Computed values

Q: What does RPBE//rev-vdW-DF2 give for CH3C(CH3)NH2 adsorbed on Rh(111) (remark: the same calculation in rev-vdW-DF2 missed its lab check)?
A: The formation energy referenced to gas-phase CH4, NH3 and H2 is 2.78 eV.